Compound & System & Theory & Remark & Result \\
\hline
vacancy on an inner site of S in free-standing monolayer TiS3 & - & rev-vdW-DF2 & a shallow level, mostly set by the cell's size; depends on the cell's size; the same atoms are lower as another defect; such values missed their lab check & transition level ε(0/+1) measured from the VBM 0.06 eV; transition level ε(0/+1) measured down from the CBM 0.24 eV; (+1/0) charge transition level relative to the vacuum level -5.52 eV \\
two-atom system of uncharged B and Sb in free space & energies in the center-of-mass system, collision at zero impact parameter, lowest state found & scalar-relativistic ωB97M-V & not checked against measurements & apsis of the collision at 1 eV 1.592 Å; apsis of the collision at 3 eV 1.504 Å; apsis of the collision at 10 eV 1.333 Å; apsis of the collision at 30 eV 1.108 Å; apsis of the collision at 100 eV 0.834 Å; apsis of the collision at 300 eV 0.616 Å \\